Simulation summary

[Cu(C₄H₅NO₄)(H₂O)₂]⁰(aq), square pyramidal, doublet, ligand bound by 1 amine N and 2 carboxyl O; ligand, in any protonation state: L-aspartate by ωB97M-V/SMD//B3LYP-D4 with no outer waters -> intrinsic atomic orbital charge on Cu 1.43 e, intrinsic atomic orbital charge on the L-aspartate ligand -1.62 e, mean intrinsic atomic orbital charge per water ligand 0.09 e, intrinsic atomic orbital charge on the most positive H 0.440 e, spin population on Cu 0.76